Compound	Space group	Case	Method	Remark	Electron effective mass m* [m₀]
SnSi2N4	P21/m	-	PBEsol+D3	-	0.41
CdNa₂SiSeS₃	No. 8	-	AM05	-	0.26
InSbS	No. 8	isolated sheet, 1L nanosheet	DFT-LDA	-	0.71
GeO	No. 29	isolated sheet, 1L nanosheet	DFT-LDA	-	0.97
La3Li3Bi2Sb2	I-4	-	DFT (r2SCAN)	-	0.38
K4AgCl5	I4	-	r²SCAN+D4	-	0.52
NiMnF₆	No. 148	-	DFT (r2SCAN)	-	4.25
Ti2Sn3S4Se6	Cm	-	r²SCAN+D3(BJ)	-	0.83
CuPbF₄	No. 12	-	DFT (PBEsol)	-	1.78
GaAlNa₄F₁₀	No. 12	-	DFT (PBEsol)	doubtful: it relaxed to a cell whose proportions differ from the given one's by over 8%	0.59
GaAl₃BaO₇	No. 173	-	DFT (r2SCAN)	-	0.43
RuKO₃	No. 14	-	r²SCAN+D3(BJ)-ATM	doubtful	4.60
PtTeSe₄	No. 2	isolated sheet, layer count 2	rVV10	doubtful	0.43
HgAg₂Br₄	No. 121	-	DFT-LDA	-	0.23
CuY₃O₆	No. 2	-	DFT (PBEsol)	-	2.15
Al₅P₂As₂Sb	No. 8	-	SCAN	doubtful	0.32
HfP2O6Cl2	P-3m1	-	HSE12s	doubtful: the k-points may have missed a band edge, or a crossing of bands	1.13
Rb2InBr5	P4/mmm	-	DFT (r2SCAN)	-	0.49
stibnite Sb₂S₃	No. 62	isolated sheet, 1L nanosheet	rev-vdW-DF2	-	0.21
MgAl2GeN4	I-42m	-	r²SCAN+SOC	-	0.33
CrS₂	No. 160	isolated sheet, 1L nanosheet	HISS	-	0.49
Zn₃MgCsP₃	No. 25	-	DFT (PBEsol)	-	0.24
BiSrBaCl	No. 8	-	DFT-LDA	-	0.16
Al₂In₂PSb₃	No. 8	-	hybrid DFT (HSE06)	-	0.10